- Ni2VTe6 (space group C2/m, monoclinic): rVV10 lowest optical phonon at the zone centre (negative if imaginary) 39.63 cm⁻¹
- PdNi2Pt4Fe (space group Pm, monoclinic): EAM (force field) lowest optical phonon at the zone centre (negative if imaginary) 48.34 cm⁻¹
- hexagonal K3Bi (space group P63/mmc): r2SCAN lowest optical phonon at the zone centre (negative if imaginary) 29.35 cm⁻¹
- Al4InSb5 (space group Imm2, orthorhombic): PET-OMat-S (machine-learned potential) lowest optical phonon at the zone centre (negative if imaginary) 40.91 cm⁻¹
- Ni2TaMg (space group P4/mmm, tetragonal): PBEsol lowest optical phonon at the zone centre (negative if imaginary) 145.5 cm⁻¹
- YMgNaI6 (space group P312, trigonal): SevenNet-l3i5+D3(BJ) (machine-learned potential) lowest optical phonon at the zone centre (negative if imaginary) 28.06 cm⁻¹
- MnIrCoAl (space group P4/nmm): r2SCAN lowest optical phonon at the zone centre (negative if imaginary) 103.8 cm⁻¹
- zirconium monophosphide (ZrP) (space group P6_3/mmc, hexagonal), lattice fixed to that of NpP: PET-OMat-S (machine-learned potential) (remark: doubtful: it relaxed to a cell whose proportions differ from the given one's by over 8%) lowest optical phonon at the zone centre (negative if imaginary) 114.4 cm⁻¹
- PuCoC2 (space group Amm2), +1.5% biaxial strain in the (001) plane: PBEsol lowest optical phonon at the zone centre (negative if imaginary) 165.2 cm⁻¹
- nickel(II) niobate (NiNb2O6) (space group Cmmm, orthorhombic): SevenNet-0 (machine-learned potential) (remark: not the ground state) lowest optical phonon at the zone centre (negative if imaginary) -110.6 cm⁻¹
- GaCd2LiS4 (space group I-4, tetragonal): MACE-MPA-0 (machine-learned potential) lowest optical phonon at the zone centre (negative if imaginary) 62.21 cm⁻¹
- LiCaP (space group P6_3/mmc, hexagonal): LDA lowest optical phonon at the zone centre (negative if imaginary) 83.03 cm⁻¹